First-principles data

Formula & Case & Method & Remark & Result \\
\hline
amorphous InGaZnO_x (In/Ga/Zn molar ratio 2/3/1) & In atom (with a share of the trapped electrons; neighbours O at 2.12, 2.14, 2.17 and 2.22 Å; nearest metal Ga at 2.75 Å; 3.86 Å from the defect) at interstitial H (charge -1; as a hydroxyl; nearest metals Ga at 2.5 Å, Ga at 2.7 Å, In at 2.8 Å, In at 3.0 Å and Ga at 3.2 Å) & HSE06 ΔSCF on r²SCAN geometries & not checked against measurements; a learned potential made the glass; it may ionize in a larger cell; metals trap two of the electrons, and in HSE06 such forms are almost never as stable as charge +1; without the cell's charged background, about 0.2 eV higher per unit of positive charge & core-level In 3d binding-energy shift (relative to its element's mean in the defect-free film) -0.45 eV \\
amorphous SiO$_2$ surface with 4.1 OH groups per nm² & band of the twist of CH2 bonded to C and N (mixed with the rock of CH3 bonded to C; 3 modes per cell) at the reacting site before the step O-H* + O-Hf(NEtMe)3* → (O)2Hf(NEtMe)2* + HNEtMe (earlier: Hf(NEtMe)4 binds at O-H and loses NEtMe as HNEtMe), 1.5 nm² supercell & r²SCAN+rVV10 & such values missed their lab check in r2SCAN+rVV10; one small patch, and a learned potential made the glass & harmonic wavenumber (intensity-weighted mean) 1314 cm-1 \\
elementary step CH$_3$CH* + * → CH$_3$C* + H* on NiSi$_2$(111) with Si termination & - & r²SCAN+rVV10//rev-vdW-DF2 & the same calculation in rev-vdW-DF2 missed its lab check & activation barrier from the adsorbed reactant 1.65 eV \\
P–Lu pair (neutral atoms, isolated) & spin treatment: unrestricted, state: lowest found & scalar-relativistic r²SCAN & - & expectation value of S² (0.6 Å apart) 2.01; expectation value of S² (0.7 Å apart) 2.01; expectation value of S² (0.8 Å apart) 2.01; expectation value of S² (0.9 Å apart) 2.01; expectation value of S² (1 Å apart) 2.01; expectation value of S² (1.1 Å apart) 2.01 \\
underdense amorphous InGaZnO$_4$ of density 5.53 g/cm³ & In atom (neighbours O at 2.10, 2.10, 2.19, 2.21, 2.22 and 2.35 Å; nearest metal In at 3.23 Å; 4.65 Å from the defect) at an O vacancy holding one H (charge 0; as H on metal; the missing O was bonded to 2 In and 1 Zn; nearest metals In at 1.9 Å, In at 2.3 Å, Zn at 2.4 Å, In at 3.2 Å and Zn at 3.3 Å) & LAK on r²SCAN geometries & a learned potential made the glass; this form is never the stable one in HSE06 & net s spin on the atom (in its PAW sphere) 0.002 electrons; net p spin on the atom (in its PAW sphere) 0.000 electrons; net d spin on the atom (in its PAW sphere) 0.001 electrons \\
normal As-As bond close to the interface between Al$_2$O$_3$ and the As-terminated GaAs(001) surface & 1.0 Å into the GaAs from interface 1, the upper As-terminated (001) face of GaAs against Al2O3, total charge 0, reaction: As-As + H2O → As-OH + H-As & r²SCAN+rVV10 & one path at one site in one model; an end point may not be fully relaxed; more than one step, with one saddle converged; not checked against measurements & energy of the transition state relative to the neutral site alone and H2O in the gas 0.97 eV \\
gas-phase dissociative electron attachment e⁻ + ZnMe(CH2Ph) → Zn(CH2Ph)⁻ + CH3 & - & B2GP-PLYP-D3(BJ)//ωB97X-D3(BJ) & not checked against measurements & thermochemical threshold energy at 0 K 1.67 eV \\
Mo(CO)2(NO)(a) → Mo(CO)(NO)(a) + CO(a) on the molybdenum (111) surface & - & rev-vdW-DF2 & this method puts whole depositions too far uphill & reaction energy (each species adsorbed separately) -0.15 eV \\